Computed values

α-cristobalite SiO₂(101) surface with a coverage of 4.9 Cl/nm², etch step (*O)3SiCl + HF(g) + H2O(g) → (*O)2SiClF + *OH + H2O(g) (HF breaking the Si-O back bond, with H2O as the proton's relay), cell area 1.63 nm² by HSE06-D3(BJ)//r2SCAN+rVV10 with a CCSD(T) cluster correction (remark: r2SCAN+rVV10 missed its lab check on barriers; the product is barely a minimum) -> reverse barrier height measured from the adsorbed product state 0.01 eV